DFT results

Crystal & Symmetry & Case & Method & Result \\
\hline
SnSi3 & P3m1 & +1.5% biaxial strain in the (0001) plane, other dimensions held & B1WC & calculated smallest direct gap 0.679 eV \\
K$_3$Zn$_2$F$_7$ & No. 139 & - & MS0 & formation energy -2.6 eV/atom \\